We ran r²SCAN on Cu2O5S2Sc2Sr3 (I4/mmm) and found that its calculated density is 4.83 g/cm^3, its energy above the lowest-energy combination of other phases is 46 meV per atom and its crystal binding energy relative to isolated atoms is 5.61 eV per atom.
In the lab, AlB2Li3O6 (P-1) shows a density of 2.388 g/cm³ (calculated from X-ray cell, X-ray diffraction). We ran r²SCAN on AlB2Li3O6 (P-1) and found that its calculated density is 2.41 g/cm^3, its energy above the lowest-energy combination of other phases is 16 meV per atom and its crystal binding energy relative to isolated atoms is 5.83 eV per atom.
We ran r²SCAN on HfFe3B2 (P6/mmm) and found that its calculated density is 9.66 g/cm^3, its energy above the lowest-energy combination of other phases is 218 meV per atom, its crystal binding energy relative to isolated atoms is 5.77 eV per atom and its DOS at the Fermi level is 0.46 per eV per atom.
When C3Ti2V (Immm) is calculated with r²SCAN, the calculated density is 5.22 g/cm^3, the energy above the lowest-energy combination of other phases is 22 meV per atom, the crystal binding energy relative to isolated atoms is 6.98 eV per atom and the DOS at the Fermi level is 0.34 per eV per atom.
When BMn3 (Cmcm) is calculated with r²SCAN, the calculated density is 6.77 g/cm^3, the energy above the lowest-energy combination of other phases is 18 meV per atom, the crystal binding energy relative to isolated atoms is 4.19 eV per atom and the DOS at the Fermi level is 0.23 per eV per atom.
We ran r²SCAN+rVV10 on ScSb3Te6 (P21/m) and found that its calculated density is 6.06 g/cm^3, its energy above the lowest-energy combination of other phases is 71 meV per atom and its crystal binding energy relative to isolated atoms is 3.15 eV per atom.
We ran r²SCAN on Cu2HgS2Se2Si (C2) and found that its calculated density is 5.77 g/cm^3, its energy above the lowest-energy combination of other phases is 21 meV per atom and its crystal binding energy relative to isolated atoms is 3.41 eV per atom.
Experimentally, Ba4OCl6 (P63mc) has a density of 4.01 g/cm³ (single crystal, X-ray density, X-ray diffraction). When Ba4OCl6 (barium oxychloride) (P63mc) is calculated with r²SCAN, the calculated density is 3.91 g/cm^3, the energy above the lowest-energy combination of other phases is -40 meV per atom and the crystal binding energy relative to isolated atoms is 4.69 eV per atom.
When N3TaZr (Ibca) is calculated with r²SCAN, the calculated density is 8.48 g/cm^3, the energy above the lowest-energy combination of other phases is -16 meV per atom and the crystal binding energy relative to isolated atoms is 7.14 eV per atom.
We ran r²SCAN on AgAsO2 (P21) and found that its calculated density is 6.03 g/cm^3 and its crystal binding energy relative to isolated atoms is 3.72 eV per atom.
We ran r²SCAN on C15 LaRu2 (Fd-3m) (no spin) and found that its calculated density is 10.02 g/cm^3, its crystal binding energy relative to isolated atoms is 5.61 eV per atom and its DOS at the Fermi level is 1.106 per eV per atom.
We ran r²SCAN on Al3Ni4Zn (Pmmm) and found that its calculated density is 6.76 g/cm^3, its energy above the lowest-energy combination of other phases is 4 meV per atom, its crystal binding energy relative to isolated atoms is 4.43 eV per atom and its DOS at the Fermi level is 0.44 per eV per atom.
When Mn3Pt (P63/mmc) is calculated with r²SCAN, the calculated density is 10.27 g/cm^3, the energy above the lowest-energy combination of other phases is 24 meV per atom, the crystal binding energy relative to isolated atoms is 4.30 eV per atom and the DOS at the Fermi level is 0.48 per eV per atom.
When Ag3GaO8P2 (C2/m) is calculated with r²SCAN, the calculated density is 5.86 g/cm^3, the energy above the lowest-energy combination of other phases is 14 meV per atom and the crystal binding energy relative to isolated atoms is 4.61 eV per atom.
We ran r²SCAN on AlFe3Zr2 (P63/mmc) and found that its calculated density is 6.83 g/cm^3, its energy above the lowest-energy combination of other phases is -8 meV per atom, its crystal binding energy relative to isolated atoms is 5.14 eV per atom and its DOS at the Fermi level is 0.57 per eV per atom.
When Se8Sr6Zr (Fm-3m) is calculated with r²SCAN+rVV10, the calculated density is 4.43 g/cm^3, the energy above the lowest-energy combination of other phases is 21 meV per atom and the crystal binding energy relative to isolated atoms is 4.82 eV per atom.